Simulation summary

orthorhombic MgFeAlO4 (space group Imma, orthorhombic) by DFT-r2SCAN (remark: not the ground state) -> heat of formation -2.63 eV atom⁻¹
InAlS3 (space group R3c) by SCAN (remark: doubtful: it includes the strain energy of another functional's geometry) -> heat of formation -0.98 eV atom⁻¹
CaPt2Ga2 (space group I4/mmm) by MS-B86bl (remark: doubtful: it includes the strain energy of another functional's geometry) -> heat of formation -0.84 eV atom⁻¹
monoclinic ZrVSe4 (space group P2/m, monoclinic), two-dimensional crystal, 1 layer by TM (remark: doubtful: it includes the strain energy of another functional's geometry) -> heat of formation -0.96 eV atom⁻¹
triclinic Sn5Si6Ge (space group P1, triclinic) by DFT-r2SCAN (remark: doubtful: it includes the strain energy of another functional's geometry) -> heat of formation 0.29 eV atom⁻¹
tetragonal ZrTa2Nb3 (space group P4/mmm, tetragonal) by TM (remark: doubtful: it includes the strain energy of another functional's geometry) -> heat of formation 0.05 eV atom⁻¹
tetragonal Ni2PdAu3Zn6 (space group I4mm, tetragonal) by DFT-PBEsol -> heat of formation -0.28 eV atom⁻¹
BeZn3Te3S (space group R3m) by PET-MAD-S 1.6 (machine-learned potential) -> heat of formation -0.64 eV atom⁻¹